{"formula": "TmVO3", "sg": "Pnma, no. 62", "xc": "r2SCAN meta-GGA", "average volume per atom [Å^3/atom]": 10.9}
{"formula": "(112) double perovskite Sr2NiMoO6 surface", "sg": "I4/m, no. 87", "xc": "r²SCAN+U", "E_surf [J m-2]": 1.19}